crystal	case	method	remark	shortest O-Cu bond length between adsorbate and surface [Å]	maximum change in O–O bond length upon adsorption [Å]
adsorbed O3 on Cu(100) with a c(2×2) Cl overlayer at 0.5 ML coverage in four-fold hollow sites	coverage 0.99 × 10¹⁴ cm⁻², molecular state	r²SCAN+rVV10	at best metastable, as a reacted form is lower in r2SCAN+rVV10; a bond of the surface opens	1.94	0.147